Calculations on Si4C3Ge [P-43m] (biaxially strained by -1.5% in the (001) plane) with r²SCAN yield a crystal density of 3.699 g cm⁻³, an average distance from each atom to its closest neighbor of 1.980 Å, a minimum first-shell coordination distance d_min of Ge of 2.185 Å, a maximum first-shell Ge–neighbour separation r_max of 2.185 Å and an out-of-plane strain ε⊥ for the (001) orientation of 1.020 %.
With HSEsol, we obtain for Hf2Mn3Fe [R-3m] (ε_[0001] = +2%, uniaxial) a density of electronic states g(E) within roughly 0.2 eV on either side of the Fermi level of 0.287 states/eV per atom, a spin polarization around the Fermi energy of 55.18 % and a largest single-site spin moment (m_max) of 3.761 μB.
With optPBE-vdW, we obtain for AlGeTe3 [P-31m] a frequency of the lowest Γ-point optical mode (negative values denote imaginary frequencies) of 55.22 cm-1.
With PET-OMat-S (machine-learned potential), we obtain for BaSr3SbBr5 [Imm2] (-1.6% biaxial strain in the (010) plane) a strain energy per atom of 2.983 meV per atom and a mean in-plane stress (negative in compression) of -0.782 GPa.